Computed values

WC gives Hf3Ta2WN6 [P3m1, no. 156] (-1.5% uniaxial strain along [11-20]) a calculated E_g of 0.00 eV.
LDA+SOC predicts that Ga2AlN2Sb [P3m1, no. 156] has a calculated E_g of 0.00 eV.
HISS predicts that Na2SiMoN4 [I-4, no. 82] has a calculated E_g of 4.05 eV.
DFT-LDA predicts that Y2RuNiGe4 [Amm2, no. 38] has a calculated E_g of 0.00 eV.
HSE06 hybrid DFT predicts that Ga3N2P [R32, no. 155] has a calculated E_g of 2.84 eV.
HSE06 hybrid DFT predicts that Ni12AlSi3 [P4/mmm, no. 123] (+4.5% uniaxial strain along [001]) has a calculated E_g of 0.00 eV.
rev-vdW-DF2 gives Hf3TaSe8 [R-3m, no. 166] (remark: doubtful: two programs disagree under rev-vdW-DF2) a calculated E_g of 0.00 eV.
r2SCAN meta-GGA gives Ni2HfGe2 [I4/mmm, no. 139] a calculated E_g of 0.00 eV.
HSE06 hybrid DFT predicts that Pb3BeS4 [P4/mmm, no. 123] has a calculated E_g of 0.79 eV.
r²SCAN-L predicts that Ca2NiPdO6 [R-3, no. 148] (R-3 order with 100% unlike pairs) has a calculated E_g of 1.13 eV.
HSE06 hybrid DFT gives wurtzite-stannite CZGeSe (+1.6% biaxial strain in the (100) plane, other dimensions held) a calculated E_g of 0.86 eV. Experiment gives unstrained Cu2ZnGeSe4 (tetragonal) a band gap of 1.63 eV.
DSH gives selenious anhydride [P2_1, no. 4] a calculated E_g of 5.26 eV.
evGW0@r²SCAN gives InAl3AsPSb2 [I212121] a calculated E_g of 1.65 eV.
HSE06 hybrid DFT gives Ca2SrAl2As4 [C2/m, no. 12] (remark: doubtful) a calculated E_g of 0.55 eV.
PBEsol+DMFT gives Co5Ge [P-3m1, no. 164] (at 2.5 GPa) a calculated E_g of 0.00 eV.
HSE06 hybrid DFT gives CsRbPb2Br6 [P4/mmm, no. 123] a calculated E_g of 2.30 eV.
HSE06 hybrid DFT gives ilmenite CdSnO3 [R-3] (R-3 order with 25% unlike pairs) a calculated E_g of 2.79 eV. When CdSnO3 (ilmenite, R-3) is measured, the band gap is 3.07 eV.
HSE06 hybrid DFT predicts that Pt4CoAl5 [P4/mmm, no. 123] has a calculated E_g of 0.00 eV.
r2SCAN meta-GGA predicts that PbCd4Se5 [Imm2, no. 44] (-4.5% uniaxial strain along [001]) has a calculated E_g of 1.59 eV.
r²SCAN0 gives CsRbPtH4 [I-4m2, no. 119] (+1% uniaxial strain along [100]) a calculated E_g of 4.43 eV.
DFT (PBEsol) gives GaAlN2 [Cm, no. 8] (+0.75% biaxial strain in the (100) plane) a calculated E_g of 2.79 eV.
r2SCAN meta-GGA gives YCu2AlGa [I4mm, no. 107] a calculated E_g of 0.00 eV.
HSEsol gives Al2BN2Sb [P3m1, no. 156] a calculated E_g of 0.00 eV.
HSE06 hybrid DFT gives HgMg2Zn2SeTe4 [Cm] (+2% biaxial strain in the (010) plane, other dimensions held) a calculated E_g of 1.00 eV.